Computed values

We ran HSE06-D3(BJ) on r²SCAN+rVV10 geometries on WSSe (S-W-Se upward) atop WSSe (Se-W-S upward) in the stacking halfway from AbA BcB to AbA CaC (at -4% biaxial strain, sites lettered from the bottom, anions in capitals) (remark: not checked against measurements; sensitive to the layer spacing, which this method didn't relax) and found that its ΔE relative to AbA BcB stacking is 26.05 meV per unit cell. We ran r2SCAN on substitutional Be on the Ga site next to substitutional Ti on the Ga site in monoclinic Ga2O3 (charge 0, on the Ga site with 4 O at 1.84 to 1.87 Å and the Ga site with 6 O at 1.94 to 2.08 Å) and found that its QTAIM charge of a single Ga atom 4.2 Å away from the defect centre is 2.00 e. We ran r²SCAN with half a core hole on an O atom (neighbours Ga at 1.84 Å (which has 4 O), In at 2.02 Å (4 O), In at 2.32 Å (6 O)) in amorphous In-Ga-Zn-O (In:Ga:Zn = 1:2:1) (defect-free, quenched sample 6, 1 eV broadening, energy scale calibrated to ZnO's measured peak) (remark: not checked against measurements; a learned potential made the glass) and found that its O K-edge XAS peak cross-section (1st of 5 peaks) is 1.20 Mb, its σ_abs at O K-edge peak 2 of 5 is 0.72 Mb, its O K-edge XAS peak height (absolute cross section, 3rd of 5 peaks) is 0.98 Mb, its O K-edge XAS intensity at the top of peak 4 of 5 (as a cross section) is 0.66 Mb and its O K-edge XAS intensity at the top of peak 5 of 5 (as a cross section) is 0.55 Mb. When O_i at the asymmetric Σ17 61.9° (1 -5 5)/(-7 -1 1) GB in fluorite CoSi2 (site ranked 55 of 77 from the most stable by a learned potential, 0.99 solute atoms per nm²) is calculated with RPBE (remark: not checked against measurements; may depend on the cell's size), the segregation energy (segregated site minus most favorable site in bulk CoSi2) is 0.42 eV. We ran B3LYP-D4/C-PCM on the aqueous oxidation of the Si-Si bond of SiF3-SiF3 (a cluster model of silicon) by peracetic acid (3 further explicit waters, etchant at 1 mol/L, multistep oxidation) (remark: this method missed its lab check) and found that its Gibbs free energy at 25 °C of the upper point relative to the lower point (points taken from the ωB97M-V barrier) is 18.9 kJ/mol. We ran r²SCAN on r²SCAN+rVV10 geometries on the reaction Sn-O + H2O → Sn-OH + H-O of one molecule with one Sn-O bond in a-SnO2 (at one 2.05 Å bond picked as typical, with the attacked Sn bonded to 6 O, and the leaving O to 3 Sn at angles of 102° and 130° to the bond) (remark: the same calculation in r2SCAN+rVV10 missed its lab check on reaction energies; a learned potential made the glass; other bonds change too; the search is unsure in glasses with a metal; the attacked bond doesn't fully break; includes a lasting rearrangement of the glass) and found that its energy of the product minus that of the free molecule plus the empty glass is 0.67 eV. When the etch step (*N)2Si(OH)2 + H2O(g) + H2O(g) → (*N)Si(OH)3 + *NH + H2O(g) (H2O breaking the Si-N back bond, with a second H2O as the proton's relay; once the site has reacted with 1 H2O) on amorphous Si3N4 slab bearing 4.3 NH2 and 4.3 NH per square nanometer of surface (at the Si that starts bonded to O at 1.63, O at 1.66, N at 1.75 and N at 1.79 Å, whose 1.75 Å bond breaks, 1.16 nm² cell) is calculated with r²SCAN+rVV10 (remark: not checked against measurements; one patch of a glass that a learned potential made; one site of one small amorphous model; the surface is metastable, as it has a lower form), the energy change on co-adsorbing the two unreacted molecules (negative means bound) is -1.30 eV and the ΔE on going from isolated reactants to isolated products at the preferred site among those tested is -1.30 eV. We ran r²SCAN+rVV10 on an isolated slab with 6 metal-atom layers built from bulk ferroelectric Pca21 Hf0.5Zr0.5O2 in the (100) orientation (polar axis c, Hf and Zr in alternate planes, 1×2 cell, bare, doped with 1 Sr for Hf and 1 O vacancy per 51 Å² cell, dopants in the middle layers) (remark: not checked against measurements) and found that its average change in bond vectors upon doping, cation layer 1 counted from the side whose vacuum level is higher before doping is 0.42 Å, its average change in bond vectors upon doping, cation layer 2 counted from the side whose vacuum level is higher before doping is 0.48 Å, its average change in bond vectors upon doping, cation layer 3 counted from the side whose vacuum level is higher before doping is 0.43 Å, its average change in bond vectors upon doping, cation layer 4 counted from the side whose vacuum level is higher before doping is 0.16 Å, its average change in bond vectors upon doping, cation layer 5 counted from the side whose vacuum level is higher before doping is 0.04 Å and its average change in bond vectors upon doping, cation layer 6 counted from the side whose vacuum level is higher before doping is 0.03 Å. When HfO2 (polar orthorhombic, No. 29) doped with Ba and Mo on 3.12% and 3.12% of the cation sites respectively (stress-free, one quasi-random Hf30BaMoO64 cell, single domain, axis 1 the long one and 3 along the polarization as counted from fluorite) is calculated with LDA (remark: not checked against measurements; functionals disagree widely), the effective piezoelectric coefficient d33,f of a clamped film along c is -4.76 pm/V. When a C atom (in C5H7CuO2; bonded to H and 2 C, and to 2 W of the surface) of the adsorbed product of the step Cu(acac)2 → Cu(acac)* + acac* on clean W(110) surface (coverage 0.88 per nm²) is calculated with r²SCAN ΔSCF on r²SCAN+rVV10 geometries (remark: not checked against measurements; the product may have lower forms), the E_B(C 1s) + Φ(adsorbate-free surface) − E_B(C 1s of C bonded to 4 H in gas-phase CH4) is -1.53 eV, the initial-state C 1s binding energy shift (vs. C bound to 4 H in gaseous CH4, work function of the adsorbate-free surface added) is 2.72 eV and the final-state (FS) term of the C 1s CLS (ref. C bound to 4 H in CH4 gas, adsorbate-free surface WF added) is -4.25 eV. We ran optB88-vdW//rev-vdW-DF2 on Mo(321) precovered with 10.8 O per nm², with adsorbed Mo(N(CH3)2)4 (1.67 nm² cell) (remark: the same calculation in rev-vdW-DF2 missed its lab check on clean surfaces; the layer rearranges into a higher form than its reference, and a lower one may exist) and found that its E_ad (negative = bound) is -3.60 eV. When NiCp(NO) adsorbed on Al-terminated Ni2Al3(10-11) is calculated with detailed balance with unit sticking on RPBE//rev-vdW-DF2 (remark: the same calculation in rev-vdW-DF2 missed its lab check on binding energies; some starts fell apart, so it may be short-lived), the log₁₀ of the desorption rate coefficient in s⁻¹ at 200 °C is -2.7, the log₁₀ of the desorption rate coefficient in s⁻¹ at 300 °C is 0.8 and the log₁₀ of the desorption rate coefficient in s⁻¹ at 400 °C is 3.2. We ran r2SCAN on substitutional Ag on the La site in hexagonal La2O3 and found that its Bader charge on Ag for defect charge state q = -4 is -0.50 e. When Mg-doped antipolar orthorhombic Pbca Hf0.5Zr0.5O2 with 6.25% Mg on the cation sites and 3.12% charge-compensating O vacancies on the O sites (clamped to the polar phase's (111) plane at +2% biaxial strain, in its own lowest orientation, one quasi-random Hf15Zr15Mg2O62 cell) is calculated with r²SCAN+rVV10, the effective coordination number of O is 3.4 and the mean bond length around O is 2.142 Å. We ran PW6B95-D3(BJ)//ωB97X-D3(BJ) on SiH3F + BH3 → SiH4 + BH2F (gas-phase ligand exchange) (remark: not checked against measurements) and found that its ΔH_r(T = 298 K) is -30.4 kJ/mol. We ran r²SCAN+rVV10 on the etch step (*O)3Si(OH) + HF(g) → (*O)2SiF(OH) + *OH (HF breaking the Si-O back bond, with a neighbouring group of the surface as the proton's relay) on amorphous SiO2 surface bearing 1.4 free OH groups per square nanometer (at the Si that starts bonded to O at 1.62, O at 1.64, O at 1.64 and O at 1.66 Å, whose 1.64 Å bond breaks, 1.45 nm² cell) (remark: not checked against measurements; one patch of a glass that a learned potential made; one site of one small amorphous model; other bonds change too; the surface is metastable, as it has a lower form) and found that its ΔE_rxn from isolated reactants to product is -1.12 eV. We ran HSE06 on substitutional Si on the Zn site in orthorhombic ordered Mg0.5Zn0.5O (Pmc2_1) (an ordered alloy, with the pure elements as reservoirs) (remark: not checked against measurements) and found that its formation energy for E_F in the middle of the band gap is -4.00 eV, its most stable charge state with the Fermi level at midgap is 2 e and its formation energy at the VBM for charge state +2 is -7.87 eV. We ran HSE06 on substitutional Sc on the Al site next to substitutional Y on the Al site in AlN (charge -1, spin 1/2, about C1 symmetry, nucleus: Al with 4 N at 1.85 to 1.90 Å, 5.4 Å from the atom with the most spin) (remark: rough, as it's sensitive to the k-mesh; the isotropic part lacks core polarization) and found that its isotropic component of the aluminum-27 hyperfine interaction is 16.2 MHz and its ²⁷Al anisotropic hyperfine constant b (A∥ = a + 2b) is 0.60 MHz. When Zn substituting for Al at the Σ5 (310)[001] symmetric tilt grain boundary in θ-CuAl2 (2.2 solute atoms per nm²) is calculated with PBEsol + Landauer transport (remark: the same calculation in r2SCAN missed its lab check on pure metals' clean boundaries; may include another fault beside the boundary; may not be converged), the RA_doped − RA_clean is 0.013 fΩ m², the areal resistance is 0.460 fΩ m², the mean electron reflection probability is 30.6 % and the Landauer conductance divided by cross-sectional area is 0.6639 ×10¹⁵ S/m². When interstitial Ir in zinc-blende GaAs (F-43m) (charge +2, spin 1/2, about Cs symmetry, nucleus: Ga with 4 As at 2.46 to 2.47 Å, 4.14 Å from the atom with the most spin) is calculated with HSE06 (remark: rough, as it's sensitive to the k-mesh; the isotropic part lacks core polarization), the A_iso(⁶⁹Ga) is 87.3 MHz and the axial hyperfine coupling constant b of ⁶⁹Ga (with A∥ = a + 2b) is 6.21 MHz. We ran ωB97M-V/SMD//B3LYP-D4 on the aqueous cleavage of the Si-O bond of SiH(CH3)2-OSiH3 (a cluster model of a silylated oxide or low-k film) by water (3 further explicit waters, in pure water, direct path with no adduct) (remark: this method missed its lab check) and found that its electronic energy change on forming the reactant complex from the isolated reactants is -26.2 kJ/mol, its electronic energy of the transition state relative to the separated reactants (Si-O forms, Si-O breaks and 4 H transfers) is 74.1 kJ/mol and its relative electronic energy of the product complex (separated reactants set to zero) is -15.0 kJ/mol. When a surface O atom (bonded to H and Zn, and to C of the adsorbate; donating an H bond to O; 0.6 Å above the adsorbate-free surface's top heavy atom) beside intact adsorbed HCOOH on hydroxyl-covered wurtzite-type ZnO(0001) bearing 5.6 bridge-bonded OH groups per square nanometer (coverage 0.92 per nm²) is calculated with PBEsol ΔSCF on r²SCAN+rVV10 geometries (remark: the slab has an unscreened polarization field; the slab's own field lowers the top's lines by roughly 0.2 eV against the substrate's; at best metastable, as a reacted form is lower; a bond of the surface opens), the O 1s binding energy (referenced to the vacuum level of the adsorbate-free surface, calibrated to one measured line) is 535.82 eV and the O 1s core-level shift with respect to the substrate line is 2.30 eV. When NiCp2 adsorbed on Si(111), with one H on each top Si atom (coverage 0.87 per nm², intact) is calculated with HSE06-D3//r²SCAN+rVV10 (remark: not checked against measurements), the energy of adsorption, negative when adsorption is favorable is -0.48 eV. We ran r²SCAN+rVV10 on a neutral Sb atom on N's site in GaN(11-20) surface without adsorbates (1.14 nm² cell) (remark: includes a rearrangement of the surface) and found that its q_Bader(Sb), second atomic layer is -0.62 e and its Bader partial charge on antimony in the 3rd atomic layer is -0.75 e.